bare (-111) surface of monoclinic HfO2, Si atom (in C4H13N2Si; bonded to H and 2 N, and to O of the surface) of the adsorbed product of the step SiH(NMe2)3 → SiH(NMe2)2* + NMe2*, coverage 0.76 per nm² by HSE06 ΔSCF on r²SCAN+rVV10 geometries (remark: not checked against measurements; the product may have lower forms) -> core-level Si 2p3/2 binding-energy shift (relative to Si bonded to H and 3 N in gaseous SiH(NMe2)3) 1.40 eV
(10-10)-oriented GaN whose outermost Ga atoms each carry one OH and whose outermost N atoms each carry one H, Si atom (in C3H9Si; bonded to 3 C, and to O of the surface) of reacted SiMe3Cl (split into C3H10OSi (with OH from the slab, with no bond to the surface) and Cl (on Ga)), coverage 1.01 per nm² by r²SCAN ΔSCF on r²SCAN+rVV10 geometries (remark: not checked against measurements; other products may be lower) -> core-level Si 2p3/2 binding-energy shift (relative to Si bonded to 3 C and Cl in gaseous SiMe3Cl) -1.61 eV, initial-state part of the Si 2p3/2 shift (relative to Si bonded to 3 C and Cl in gaseous SiMe3Cl) -0.78 eV, final-state (screening) part of the Si 2p3/2 shift (relative to Si bonded to 3 C and Cl in gaseous SiMe3Cl) -0.83 eV
Si(100)-(2×1), with one NH2 and one H on each dimer, and every NH2 on the same side of the row, Si atom (bonded to 3 Cl and Si, and to N of the surface) of intact adsorbed Si2Cl6, coverage 0.85 per nm² by HSE06 ΔSCF on r²SCAN+rVV10 geometries (remark: not checked against measurements) -> core-level Si 2p3/2 binding-energy shift (relative to Si bonded to 3 Cl and Si in gaseous Si2Cl6) -2.42 eV
a-Ta2O5 (4.7 OH/nm²), Si atom (in Cl3Si; bonded to 3 Cl, and to O of the surface) of reacted SiCl4 (split into Cl3Si (on O) and Cl (with no bond to the surface)), coverage 0.79 per nm² by r²SCAN ΔSCF on r²SCAN+rVV10 geometries (remark: not checked against measurements; one small patch, and a learned potential made the glass; the surface is metastable, as it has a lower form; other products may be lower) -> core-level Si 2p3/2 binding-energy shift (relative to Si bonded to 4 Cl in gaseous SiCl4) -2.64 eV, initial-state part of the Si 2p3/2 shift (relative to Si bonded to 4 Cl in gaseous SiCl4) -1.67 eV, final-state (screening) part of the Si 2p3/2 shift (relative to Si bonded to 4 Cl in gaseous SiCl4) -0.97 eV
α-cristobalite SiO2(101) with 4.9 single silanols per nm², Si atom (in C3H9ClSbSiTe; bonded to 3 C and Te) of the adsorbed product of the step O-SbCl2* + Te(SiMe3)2 → O-SbCl(Te(SiMe3))* + SiMe3Cl (earlier: SbCl3 binds at O-H and loses Cl as HCl), coverage 0.61 per nm² by r²SCAN ΔSCF on r²SCAN+rVV10 geometries (remark: not checked against measurements; the product may have lower forms; less sure, as electrons probably drifted into a level that the hole pulls down) -> core-level Si 2p3/2 binding-energy shift (relative to Si bonded to 3 C and Te in gaseous Te(SiMe3)2) -0.12 eV, final-state (screening) part of the Si 2p3/2 shift (relative to Si bonded to 3 C and Te in gaseous Te(SiMe3)2) -0.54 eV
bare (-111) surface of monoclinic ZrO2, Si atom (in Cl2Si; bonded to 2 Cl, and to 2 O of the surface) of the adsorbed product of the step SiCl3* → SiCl2* + Cl* (earlier: Si2Cl6 dissociates at its bond to SiCl3; SiCl3 = trichlorosilyl), coverage 0.75 per nm² by r²SCAN ΔSCF on r²SCAN+rVV10 geometries (remark: not checked against measurements; the product may have lower forms) -> core-level Si 2p3/2 binding-energy shift (relative to Si bonded to 3 Cl and Si in gaseous Si2Cl6) -1.94 eV, initial-state part of the Si 2p3/2 shift (relative to Si bonded to 3 Cl and Si in gaseous Si2Cl6) -1.26 eV, final-state (screening) part of the Si 2p3/2 shift (relative to Si bonded to 3 Cl and Si in gaseous Si2Cl6) -0.68 eV
Ru(0001)-(2×2) with 0.25 ML of O in hcp sites, Si atom (in C8H20N2Si; bonded to 2 N, and to O and Ru of the surface) of reacted SiH2(NHtBu)2 (split into C8H20N2Si (on O and Ru) and 2 × H (on Ru)), coverage 0.57 per nm² by RPBE ΔSCF on r²SCAN+rVV10 geometries (remark: not checked against measurements; other products may be lower) -> core-level Si 2p3/2 binding-energy shift (relative to Si bonded to 2 H and 2 N in gaseous SiH2(NHtBu)2, after adding the adsorbate-free surface's work function) -0.61 eV
gaseous dimethylsilane (SiH2Me2), Si atom (bonded to 2 H and 2 C), isolated molecule by all-electron r²SCAN ΔSCF on r²SCAN+rVV10 geometries -> core-level Si 2p3/2 binding-energy shift (relative to Si bonded to 4 H in gaseous SiH4) -0.85 eV
bare Si0.5Ge0.5(100), with buckled dimers (p(2×2)), Si atom (in Cl5Si2; bonded to 3 Cl and Si) of reacted Si2Cl6 (split into Cl5Si2 (on Ge) and Cl (on Si)), coverage 0.82 per nm² by r²SCAN ΔSCF on r²SCAN+rVV10 geometries (remark: not checked against measurements; one random arrangement of the alloy; other products may be lower) -> core-level Si 2p3/2 binding-energy shift (relative to Si bonded to 3 Cl and Si in gaseous Si2Cl6) -1.38 eV, initial-state part of the Si 2p3/2 shift (relative to Si bonded to 3 Cl and Si in gaseous Si2Cl6) 0.27 eV, final-state (screening) part of the Si 2p3/2 shift (relative to Si bonded to 3 Cl and Si in gaseous Si2Cl6) -1.65 eV
NH-terminated TiN(111) (1 ML of NH on the sites of the next N layer), Si atom (in Cl3Si; bonded to 3 Cl, and to N of the surface) of the adsorbed product of the step N-H* + SiCl4 → N-SiCl3* + HCl, coverage 1.08 per nm² by PBEsol ΔSCF on r²SCAN+rVV10 geometries (remark: not checked against measurements; an idealized termination; the product may have lower forms) -> core-level Si 2p3/2 binding-energy shift (relative to Si bonded to 4 Cl in gaseous SiCl4, after adding the adsorbate-free surface's work function) -4.76 eV
am-Al2O3 with a surface F concentration of 7.2 at./nm², Si atom (bonded to 2 N and 2 C) of intact adsorbed SiMe2(NMe2)2, coverage 0.90 per nm² by PBEsol ΔSCF on r²SCAN+rVV10 geometries (remark: not checked against measurements; one small patch, and a learned potential made the glass; the surface is metastable, as it has a lower form) -> core-level Si 2p3/2 binding-energy shift (relative to Si bonded to 2 N and 2 C in gaseous SiMe2(NMe2)2) 2.46 eV
pristine wurtzite ZnO(10-10), Si atom (in Cl3Si; bonded to 3 Cl, and to Zn of the surface) of the adsorbed product of the step SiCl3* → SiCl2* + Cl* (earlier: Si2Cl6 dissociates at its bond to SiCl3; SiCl3 = trichlorosilyl), coverage 0.75 per nm² by PBEsol ΔSCF on r²SCAN+rVV10 geometries (remark: not checked against measurements; the product may have lower forms) -> core-level Si 2p3/2 binding-energy shift (relative to Si bonded to 3 Cl and Si in gaseous Si2Cl6) -2.04 eV
clean InP(110) surface, Si atom (bonded to 3 C and Cl) of intact adsorbed SiMe3Cl, coverage 0.68 per nm² by r²SCAN ΔSCF on r²SCAN+rVV10 geometries (remark: not checked against measurements) -> core-level Si 2p3/2 binding-energy shift (relative to Si bonded to 3 C and Cl in gaseous SiMe3Cl) -0.28 eV, initial-state part of the Si 2p3/2 shift (relative to Si bonded to 3 C and Cl in gaseous SiMe3Cl) 1.06 eV, final-state (screening) part of the Si 2p3/2 shift (relative to Si bonded to 3 C and Cl in gaseous SiMe3Cl) -1.34 eV
clean Cu(111), Si atom (bonded to 3 O and C) of intact adsorbed SiPh(OMe)3, coverage 0.67 per nm² by r²SCAN ΔSCF on r²SCAN+rVV10 geometries (remark: not checked against measurements) -> core-level Si 2p3/2 binding-energy shift (relative to Si bonded to 3 O and C in gaseous SiPh(OMe)3, after adding the adsorbate-free surface's work function) 0.16 eV, initial-state part of the Si 2p3/2 shift (relative to Si bonded to 3 O and C in gaseous SiPh(OMe)3, after adding the adsorbate-free surface's work function) 2.00 eV, final-state (screening) part of the Si 2p3/2 shift (relative to Si bonded to 3 O and C in gaseous SiPh(OMe)3, after adding the adsorbate-free surface's work function) -1.84 eV